Compound	Symmetry	Functional	Result
monoclinic Pt$_2$CrSe$_6$	C2/m, monoclinic	r2SCAN+rVV10	principal component of the electric field gradient at the chromium site 1.02 ×10²¹ V/m²; EFG asymmetry parameter η at the Cr site 0.98; absolute value of eQV_zz/h at the chromium nucleus 3.71 MHz; highest nuclear quadrupole resonance frequency of chromium 2.13 MHz
orthorhombic HfFeCo	Imma, orthorhombic	r2SCAN	principal component of the electric field gradient at the cobalt site -3.51 ×10²¹ V/m²; EFG asymmetry parameter η at the Co site 0.14; absolute value of eQV_zz/h at the cobalt nucleus 35.7 MHz; highest nuclear quadrupole resonance frequency of cobalt 7.63 MHz
Ba3IrN3	P63/m	r2SCAN	principal component of the electric field gradient at the barium site 15.0 ×10²¹ V/m²; EFG asymmetry parameter η at the Ba site 0.09; absolute value of eQV_zz/h at the barium nucleus 85.8 MHz; highest nuclear quadrupole resonance frequency of barium 42.9 MHz; principal component of the electric field gradient at the nitrogen site -2.03 ×10²¹ V/m²; EFG asymmetry parameter η at the N site 0.07
rhombohedral La$_2$Ge$_2$Se	R$\bar{3}$m, rhombohedral	r2SCAN+rVV10	principal component of the electric field gradient at the lanthanum site -0.16 ×10²¹ V/m²; EFG asymmetry parameter η at the La site 0.00; absolute value of eQV_zz/h at the lanthanum nucleus 0.819 MHz; highest nuclear quadrupole resonance frequency of lanthanum 0.176 MHz; principal component of the electric field gradient at the germanium site -11.2 ×10²¹ V/m²; EFG asymmetry parameter η at the Ge site 0.00
tetragonal TlYCu$_2$F$_8$	I422, tetragonal	r2SCAN+U	principal component of the electric field gradient at the thallium site 8.47 ×10²¹ V/m²; EFG asymmetry parameter η at the Tl site 0.00; principal component of the electric field gradient at the yttrium site 3.26 ×10²¹ V/m²; EFG asymmetry parameter η at the Y site 0.00; principal component of the electric field gradient at the copper site -16.6 ×10²¹ V/m²; EFG asymmetry parameter η at the Cu site 0.06
Y3IrO	Cmcm	r2SCAN	principal component of the electric field gradient at the oxygen site 2.26 ×10²¹ V/m²; EFG asymmetry parameter η at the O site 0.36; absolute value of eQV_zz/h at the oxygen nucleus 1.40 MHz; highest nuclear quadrupole resonance frequency of oxygen 0.409 MHz
hexagonal Hf$_5$NiSn$_3$	P6$_3$/mcm, hexagonal	r2SCAN	principal component of the electric field gradient at the tin site 9.47 ×10²¹ V/m²; EFG asymmetry parameter η at the Sn site 0.79
GaF3	Pnma	r2SCAN	principal component of the electric field gradient at the gallium site -0.31 ×10²¹ V/m²; EFG asymmetry parameter η at the Ga site 0.37; absolute value of eQV_zz/h at the gallium nucleus 1.30 MHz; highest nuclear quadrupole resonance frequency of gallium 0.664 MHz
rhombohedral RbTl$_2$LaCl$_6$	R3, rhombohedral	r2SCAN+rVV10	principal component of the electric field gradient at the rubidium site 3.67 ×10²¹ V/m²; EFG asymmetry parameter η at the Rb site 0.00; absolute value of eQV_zz/h at the rubidium nucleus 11.8 MHz; highest nuclear quadrupole resonance frequency of rubidium 5.92 MHz; principal component of the electric field gradient at the lanthanum site 2.51 ×10²¹ V/m²; EFG asymmetry parameter η at the La site 0.00
orthorhombic MgCo$_2$Sn$_2$	Pmmn, orthorhombic	r2SCAN	principal component of the electric field gradient at the magnesium site 1.31 ×10²¹ V/m²; EFG asymmetry parameter η at the Mg site 0.46; absolute value of eQV_zz/h at the magnesium nucleus 6.31 MHz; highest nuclear quadrupole resonance frequency of magnesium 1.82 MHz
TlPbNpCl6	P-31c	r2SCAN+U	principal component of the electric field gradient at the thallium site 1.40 ×10²¹ V/m²; EFG asymmetry parameter η at the Tl site 0.00; principal component of the electric field gradient at the lead site 3.62 ×10²¹ V/m²; EFG asymmetry parameter η at the Pb site 0.00; principal component of the electric field gradient at the chlorine site -4.80 ×10²¹ V/m²; EFG asymmetry parameter η at the Cl site 0.51
trigonal TbCrTeO$_6$	P$\bar{3}$1c, trigonal	r2SCAN+U	principal component of the electric field gradient at the oxygen site 9.71 ×10²¹ V/m²; EFG asymmetry parameter η at the O site 0.70; absolute value of eQV_zz/h at the oxygen nucleus 6.01 MHz; highest nuclear quadrupole resonance frequency of oxygen 1.67 MHz
CsNa2Ca2F7	I4/mmm	r2SCAN	principal component of the electric field gradient at the cesium site -2.88 ×10²¹ V/m²; EFG asymmetry parameter η at the Cs site 0.00; absolute value of eQV_zz/h at the cesium nucleus 0.239 MHz; highest nuclear quadrupole resonance frequency of cesium 0.051 MHz; principal component of the electric field gradient at the sodium site 0.65 ×10²¹ V/m²; EFG asymmetry parameter η at the Na site 0.00
orthorhombic Na$_2$LiAlAs$_2$	Cmce, orthorhombic	r2SCAN	principal component of the electric field gradient at the lithium site 0.01 ×10²¹ V/m²; EFG asymmetry parameter η at the Li site 0.94; absolute value of eQV_zz/h at the lithium nucleus 0.0093 MHz; highest nuclear quadrupole resonance frequency of lithium 0.0053 MHz; principal component of the electric field gradient at the aluminum site -0.17 ×10²¹ V/m²; EFG asymmetry parameter η at the Al site 0.28
BaNi4Sb12	Im-3	r2SCAN	principal component of the electric field gradient at the barium site 0.00 ×10²¹ V/m²; principal component of the electric field gradient at the nickel site -0.61 ×10²¹ V/m²; EFG asymmetry parameter η at the Ni site 0.00; absolute value of eQV_zz/h at the nickel nucleus 2.39 MHz; highest nuclear quadrupole resonance frequency of nickel 1.19 MHz; principal component of the electric field gradient at the antimony site -8.81 ×10²¹ V/m²
cubic Fr$_2$NaMoCl$_6$	Fm$\bar{3}$m, cubic	r2SCAN+U+rVV10	principal component of the electric field gradient at the francium site 0.009 ×10²¹ V/m²; EFG asymmetry parameter η at the Fr site 0.00; principal component of the electric field gradient at the sodium site 0.00 ×10²¹ V/m²; principal component of the electric field gradient at the molybdenum site 0.00 ×10²¹ V/m²; principal component of the electric field gradient at the chlorine site 11.4 ×10²¹ V/m²; EFG asymmetry parameter η at the Cl site 0.00
triclinic SrAg$_2$NpBr$_8$	P$\bar{1}$, triclinic	r2SCAN+U	principal component of the electric field gradient at the silver site -7.01 ×10²¹ V/m²; EFG asymmetry parameter η at the Ag site 0.64; principal component of the electric field gradient at the strontium site 4.77 ×10²¹ V/m²; EFG asymmetry parameter η at the Sr site 0.78; absolute value of eQV_zz/h at the strontium nucleus 35.2 MHz; highest nuclear quadrupole resonance frequency of strontium 5.56 MHz
SrCu2GaSi	Imm2	r2SCAN	principal component of the electric field gradient at the strontium site 2.97 ×10²¹ V/m²; EFG asymmetry parameter η at the Sr site 0.95; absolute value of eQV_zz/h at the strontium nucleus 21.9 MHz; highest nuclear quadrupole resonance frequency of strontium 3.37 MHz; principal component of the electric field gradient at the gallium site -3.15 ×10²¹ V/m²; EFG asymmetry parameter η at the Ga site 0.00
orthorhombic bismuth metasilicate	Cmc2$_1$, orthorhombic	r2SCAN	principal component of the electric field gradient at the bismuth site -48.2 ×10²¹ V/m²; EFG asymmetry parameter η at the Bi site 0.42; absolute value of eQV_zz/h at the bismuth nucleus 491 MHz; highest nuclear quadrupole resonance frequency of bismuth 80.7 MHz; principal component of the electric field gradient at the silicon site -4.08 ×10²¹ V/m²; EFG asymmetry parameter η at the Si site 0.54
triclinic C$_{38}$H$_{34}$Br$_2$P$_2$Pd	P$\bar{1}$, triclinic	r2SCAN+rVV10	principal component of the electric field gradient at the phosphorus site -6.36 ×10²¹ V/m²; EFG asymmetry parameter η at the P site 0.14; principal component of the electric field gradient at the bromine site 43.0 ×10²¹ V/m²; EFG asymmetry parameter η at the Br site 0.25; absolute value of eQV_zz/h at the bromine nucleus 321 MHz; highest nuclear quadrupole resonance frequency of bromine 162 MHz
monoclinic CuMnV$_4$O$_{12}$	C2, monoclinic	r2SCAN+U	principal component of the electric field gradient at the copper site -19.0 ×10²¹ V/m²; EFG asymmetry parameter η at the Cu site 0.06; absolute value of eQV_zz/h at the copper nucleus 101 MHz; highest nuclear quadrupole resonance frequency of copper 50.6 MHz; principal component of the electric field gradient at the manganese site 5.51 ×10²¹ V/m²; EFG asymmetry parameter η at the Mn site 0.25
orthorhombic CoPdRhS$_4$	Imma, orthorhombic	r2SCAN	principal component of the electric field gradient at the cobalt site -3.24 ×10²¹ V/m²; EFG asymmetry parameter η at the Co site 0.62; absolute value of eQV_zz/h at the cobalt nucleus 32.9 MHz; highest nuclear quadrupole resonance frequency of cobalt 6.76 MHz; principal component of the electric field gradient at the rhodium site -1.78 ×10²¹ V/m²; EFG asymmetry parameter η at the Rh site 0.24
monoclinic ordered K$_{0.5}$Li$_{0.5}$RuO$_4$	C2/m, monoclinic	r2SCAN	principal component of the electric field gradient at the potassium site -2.68 ×10²¹ V/m²; EFG asymmetry parameter η at the K site 0.07; absolute value of eQV_zz/h at the potassium nucleus 3.90 MHz; highest nuclear quadrupole resonance frequency of potassium 1.95 MHz; principal component of the electric field gradient at the lithium site -0.05 ×10²¹ V/m²; EFG asymmetry parameter η at the Li site 0.85
Sr12As5N2	C2/m	r2SCAN+rVV10	principal component of the electric field gradient at the nitrogen site -0.70 ×10²¹ V/m²; EFG asymmetry parameter η at the N site 0.63; absolute value of eQV_zz/h at the nitrogen nucleus 0.347 MHz; highest nuclear quadrupole resonance frequency of nitrogen 0.315 MHz